Simulation summary

We ran transition-state theory on rev-vdW-DF2//r2SCAN+rVV10 (no better than guessing on published processes) on the initial uptake of (ethylcyclopentadienyl)(pyrrolyl)ruthenium with no inhibitor on bare Ru(0001) as against amorphous SiO2 with 4.1 × 10¹⁴ OH/cm² (under 10 Pa of precursor) (remark: this method missed its lab check on sticking probabilities; first steps on ideal surfaces, not a film's selectivity; one patch of a glass that a learned potential made; the limits are for a further step that takes 1 s or no time; the slab has a lower form; this approach missed its lab check on selectivity; uptake on Ru(0001) may be too high; uptake on SiO2 is rough) and found that its lower bound on the uptake rate on Ru(0001) relative to that on SiO2 at 150 °C, as log10 is 0.0 and its upper bound for the uptake rate on Ru(0001) relative to that on SiO2, as log10, at 150 °C is 6.9.